DFT results

PET-OMat-S (machine-learned potential) gives neutral antisite Fe on the Si sublattice (FeSi) in uranium iron silicide (UFeSi) in Pnma (24-atom cell, chemical potentials of the pure elements) a formation energy E<sub>f</sub> of 1.9 eV.
HSE06 gives a (110)-oriented Ba<sub>3</sub>ZnN<sub>2</sub>O surface in P4/mmm (11.5 Å thick film) a surface energy γ of 0.3 J/m².
r2SCAN predicts that the (110) surface of Nb3Rh in Fm-3m (6.8 Å film) has a surface energy γ of 2.4 J/m².
r2SCAN gives tantalum niobium carbide (TaNb<sub>2</sub>C<sub>3</sub>) in P4/nmm a DOS near E<sub>F</sub> (about ±0.4 eV) of 0.320 states/eV per atom.
HSE12 gives the Sr-Ca-Cu compound SrCa<sub>3</sub>Cu<sub>4</sub> in P3m1 a DOS near E<sub>F</sub> (about ±0.4 eV) of 0.473 states/eV per atom.
MS1 gives a (11-20)-oriented RbGaPH surface in P3m1 (5.9 Å thick film) an ionisation energy of 3.5 eV.
HSE06 gives a (100)-oriented Rb<sub>2</sub>NaZrOF<sub>5</sub> surface in I4mm (12.3 Å thick film) a computed smallest valence-to-conduction band gap at the same k-point of 5.813 eV.
PBEsol predicts that a Nb-on-In substitution (NbIn) in CsCl-type PdIn (1 of 16 replaced) has a DOS near E<sub>F</sub> (about ±0.4 eV) of 0.465 states/eV per atom.
r2SCAN gives a neutral Ir vacancy (VIr) (next to 5 Ir, 2 Nb and 6 Ti) in Ti-Nb-Ir compound Ti<sub>5</sub>NbIr<sub>6</sub> in Immm (24 atoms/cell) a DOS near E<sub>F</sub> (about ±0.4 eV) of 0.659 states/eV per atom.
LDA predicts that a neutral Cu vacancy (VCu) in Ca-Cu-Zn-Al compound CaCuZnAl in R3m (32-atom cell, chemical potentials of the pure elements) (remark: doubtful: it includes the strain energy of another functional's geometry) has a formation energy E<sub>f</sub> of 1.0 eV.
HSE06 gives a neutral Zn self-interstitial (Zn<sub>i</sub>) in strontium zinc gallium germanide (Sr<sub>2</sub>ZnGa<sub>4</sub>Ge<sub>3</sub>) in P-4m2 (40 atoms/cell) a DOS near E<sub>F</sub> (about ±0.4 eV) of 0.266 states/eV per atom.
PET-MAD-S 1.6 (machine-learned potential) predicts that Pb4MgS5 in I4 has a formation enthalpy of -0.9 eV/atom.